First-principles data

BaCa3Pd [Pm-3m], neutral vacant barium site, vs. pure elements, 40 atoms/cell by SevenNet-0 (machine-learned potential) → E_f 0.21 eV
Pt7Ge [Fm-3m], neutral Ge vacancy, 32-atom cell, Pt-rich by PET-MAD-S 1.6 (machine-learned potential) → E_f 0.43 eV
La2YSn [P4/mmm], neutral vacant yttrium site, vs. pure elements, 32 atoms/cell by optB88-vdW (remark: doubtful: it includes the strain energy of another functional's geometry) → E_f 1.03 eV
BeCd3S2Te2 [R3m], neutral H interstitial, 32-atom cell, from the pure elements by r²SCAN+D3(BJ) (remark: doubtful: it includes the strain energy of another functional's geometry) → E_f 1.96 eV
Fe3Ga [Pm-3n], neutral Fe-on-Ga antisite, 32-atom cell, Ga-rich by vdW-DF2 (remark: doubtful: it includes the strain energy of another functional's geometry) → E_f -0.13 eV
Sr2Zn6Sn3 [P31m], neutral vacant tin site, vs. pure elements, 33 atoms/cell by PET-OMat-S (machine-learned potential) → E_f 1.05 eV
ScIn2CrS6 [R3], neutral antisite scandium on the indium sublattice (site 1 of 2), vs. pure elements, 40 atoms/cell by r²SCAN → E_f -3.50 eV
BaScAuSe3 [P21/m], neutral Au-on-Sc antisite, 24-atom cell, from the pure elements by vdW-DF (remark: doubtful: it includes the strain energy of another functional's geometry) → E_f 6.26 eV
CaAuAs [P31m], neutral Ca vacancy, 27-atom cell, from the pure elements by PBEsol+D3(BJ) (remark: doubtful: it includes the strain energy of another functional's geometry) → E_f 4.59 eV
SnGeSb4Te8 [Pm], neutral vacant antimony site (site 3 of 4), vs. pure elements, 28 atoms/cell by LDA (remark: doubtful: it includes the strain energy of another functional's geometry) → E_f 1.41 eV
HgGeTe [P3m1], neutral vacant germanium site, vs. pure elements, 27 atoms/cell by PET-OMAD-S (machine-learned potential) → E_f 0.54 eV
In5Ga3As3Sb5 [Cm], neutral vacant indium site (site 4 of 5), vs. pure elements, 32 atoms/cell by rev-vdW-DF2 (remark: doubtful: it includes the strain energy of another functional's geometry) → E_f 1.48 eV
Sc2Cu2Bi [P4/mbm], neutral vacant bismuth site, vs. pure elements, 30 atoms/cell by vdW-DF-cx (remark: doubtful: it includes the strain energy of another functional's geometry) → E_f 2.91 eV
H2Ti6O13 [C2/m], neutral vacant titanium site (site 2 of 3), vs. pure elements, 42 atoms/cell by r²SCAN → E_f 15.76 eV
Fe4PtPd3 [Cmmm], neutral Pd vacancy (site 1 of 3), 32-atom cell, from the pure elements by r²SCAN → E_f 2.12 eV
CaCu6O8 [Fm-3m], neutral interstitial hydrogen, vs. pure elements, 30 atoms/cell by SevenNet-l3i5 (machine-learned potential) → E_f -0.74 eV